The (11-20) surface of InGaAl2P4 in P3m1 (3.9 Å film) was studied in SCAN (remark: doubtful: it includes the strain energy of another functional's geometry), where its surface energy per unit area equals 0.68 J/m2.
Within GGA-PBEsol, the (100) surface of SiGe in C2/c (9.6 Å film, hydrogen-capped) is found to have a conduction band minimum below the vacuum level of 3.59 eV.
In the lab, Fe (Im-3m) shows a saturation moment per atom of 2.22 μB (bulk). bcc iron was studied in RPBE, where its net magnetization equals 2.25 μB per atom.
Silver-site palladium (PdAg) (next to 12 Ag) in Ag3Cu2In in P-6m2 (1 in every 12 substituted) was studied in r²SCAN, where its substitution energy equals -0.34 eV.